With HSE, we obtain for Mg on Si's site in 3C-SiC (F-43m) (3C polytype, charge 0, spin 1, about C3v symmetry, nucleus: C with 4 Si at 1.88 to 1.89 Å, 2.92 Å from the atom with the most spin, mean of 3 alike) a principal ¹³C hyperfine coupling constant of smallest magnitude of 1.59 MHz, an intermediate-magnitude principal value of the ¹³C hyperfine tensor of 1.68 MHz, a largest-magnitude principal value of the ¹³C hyperfine tensor of 7.83 MHz and a core spin-polarisation contribution to the ¹³C Fermi contact term of -2.17 MHz.